First-principles data

TlSnSbBr6 in P312, (0001) in-plane biaxial strain of -1.2% by DD-r²SCANH => calculated smallest direct gap 3.389 eV
TaCrW2C3 in R3m by revTPSS => calculated band gap 0.00 eV
Pb2SnSiAs4 in I-42m by HSE06 => density of states within about 0.2 eV of the Fermi level 0.240 states/eV per atom
RbKCl2F12 in R-3, (11-20) in-plane biaxial strain of +2% by PBEsol => calculated smallest direct gap 3.323 eV
C14H24Sn2 in C2/m by r²SCAN+D3(BJ) => calculated smallest direct gap 4.829 eV
MgNa2SnSe4 in I-4 by PET-MAD-S 1.6 (machine-learned potential) => bulk modulus 24 GPa
GeSi7 in P-4m2 by PBEsol (remark: doubtful) => mean electron mass 0.36 electron masses
Zr5Si4 in R-3m, (0001) in-plane biaxial strain of +1.5% by r2SCAN => strain normal to the (0001) plane -2.143 %
C8H6O2 in P21/c by r²SCAN+D3(BJ) => mean distance to the nearest neighbour 1.149 Å, β of the conventional cell 114.7 °, mean distance from the O site to its 2 nearest neighbours 1.366 Å
Ti2SSe3 in P2/m by MACE-MPA-0 (machine-learned potential) (remark: doubtful: it includes the strain energy of another functional's geometry) => energy of formation -1.05 eV per atom
LaI3 (lanthanum(III) iodide), two-dimensional crystal by r2SCAN => mean electron mass 1.50 electron masses
K2CaH4 in I4/mmm by LDA => bulk modulus 24 GPa
LaPdSn2 in Cmcm by PBEsol => energy of formation -0.83 eV per atom
Cs3KRb2O6 in Imm2 by SevenNet-l3i5 (machine-learned potential) => shear modulus (Hill average) 6.05 GPa, Young's modulus (Hill average) 16.22 GPa, Poisson's ratio (Hill average) 0.341, longitudinal speed of sound in a polycrystal 2.545 km/s, transverse speed of sound in a polycrystal 1.251 km/s, elastic Debye temperature 142.6 K
MgSe2 in P63/mmc by LDA (VWN) (remark: doubtful: the cell's symmetry or starting geometry may have kept it from a lower structure) => density of states within about 0.2 eV of the Fermi level 0.621 states/eV per atom
L10 AuCu in P4/mmm, -0.8% uniaxial strain along [110] by PBEsol => density of states within about 0.2 eV of the Fermi level 0.284 states/eV per atom, energy relative to the unstrained cell 0.068 meV/atom, uniaxial stress, positive in tension -0.565 GPa
ScAuSn in P-6m2 by PBEsol => lowest optical phonon at the zone centre (negative if imaginary) 40.64 cm⁻¹
La6FeCoC8 in P-1 by PET-OMat-S (machine-learned potential) => energy of formation -0.26 eV per atom
Zr8Co2N in C2/m by SevenNet-0 (machine-learned potential) => shear modulus (Hill average) 22.86 GPa, Young's modulus (Hill average) 64.02 GPa, Poisson's ratio (Hill average) 0.400, longitudinal speed of sound in a polycrystal 4.477 km/s, transverse speed of sound in a polycrystal 1.825 km/s, elastic Debye temperature 230.7 K
Ca2IrBiO6 in R-3 by r2SCAN (remark: doubtful: a missing or small moment may come from starting with too little spin, or none) => energy of formation -1.88 eV per atom
YCoGe2 in Cmcm by PBEsol+DMFT => largest lasting moment of a d shell in the paramagnet 0.095 μB, largest instantaneous moment of a d shell 1.343 μB, mass enhancement of the quasiparticles 1.173
Ta5VRhNi in P1, P1 ordering, 58% unlike pairs by r²SCAN+rVV10 => density of states within about 0.4 eV of the Fermi level 0.883 states/eV per atom
B4SbAsP2 in Pm, sheared by +4.5% between the [010] and [001] axes by M06-2X => calculated smallest direct gap 3.433 eV
TaP (tantalum monophosphide) in I41md by r2SCAN => volume 15.8 Å³ per atom
Zr2S3Se in Pm by LDA => hole mass (harmonic mean over directions) 0.682 m_e
Mn2PdAl3 in P4/mmm, treated as non-magnetic by PBEsol => density of states within about 0.4 eV of the Fermi level 1.079 states/eV per atom, energy relative to the ferromagnetic start 196.6 meV per Mn atom
polar orthorhombic hafnium(IV) oxide in Pca21 by HSE06 => lattice constant a 5.245 Å, lattice constant b 5.034 Å, lattice constant c 5.061 Å, density 10.46 g/cm³, mean distance to the nearest neighbour 2.062 Å, shortest distance from Hf to its first shell of neighbours 2.035 Å [measured: HfO2 (phase not stated): density = 10.2 g/cm³]
Mg2Lu2O5 in P63/mmc by PBEsol => refractive index at 193 nm 2.360, extinction coefficient at 193 nm 0.819, long-wavelength refractive index (mean over directions) 1.931, birefringence (extraordinary less ordinary index) -0.089
InGa2NAsP in Cm by MACE-MPA-0 (machine-learned potential) => volume 19.9 Å³ per atom
InB3N3P in Amm2, at 4 GPa by PBEsol => density of states within about 0.2 eV of the Fermi level 0.332 states/eV per atom
Pb4H6Cl10Si4 in P-1, at 3 GPa by LDA => calculated smallest direct gap 2.233 eV
C2F6Zn in P21/c, at 2 GPa by r²SCAN+D3(BJ) => calculated smallest direct gap 5.356 eV